First-principles data

At the GW (G₀W₀@PBE) level, Al4PSb3 (Pmm2) (+2% biaxial strain in the (001) plane) shows a theoretical E$_g$^dir of 1.140 eV. At the DFT-LDA level, TiWO$_5$ (#31) (on the lattice of HfWO5) shows a theoretical E$_g$^dir of 1.269 eV. According to vdW-DF-C09, ordered Sn$_{0.2}$Si$_{0.8}$C (#156) (-0.75% biaxial strain in the (0001) plane) has a theoretical E$_g$^dir of 2.351 eV. At the GGA-PBE level, BaCaTi$_2$O$_6$ (#6) shows a theoretical E$_g$^dir of 2.294 eV. According to HSE06@PBE, zinc aluminate spinel has a theoretical E$_g$^dir of 5.952 eV. According to HSE06@PBE, AlB$_3$N$_3$P (#8) (+3% biaxial strain in the (001) plane, other dimensions held) has a theoretical E$_g$^dir of 2.390 eV. At the DFT-LDA level, Ca2SbCl (P3m1) shows a theoretical E$_g$^dir of 1.248 eV. At the GGA-PBE level, CaCdBe6S8 (P-42m) shows a theoretical E$_g$^dir of 3.015 eV. At the PBE0@PBE level, KCaPbNbO$_6$ (#216) shows a theoretical E$_g$^dir of 4.297 eV. According to GGA-PBEsol, InAlAsP (#25) has a theoretical E$_g$^dir of 0.787 eV. At the DFT-LDA level, Janus SnSSe (P3m1) (+1% biaxial strain in the (0001) plane, other dimensions held) shows a theoretical E$_g$^dir of 0.781 eV. According to HSEsol, calcite-type gallium borate has a theoretical E$_g$^dir of 5.647 eV.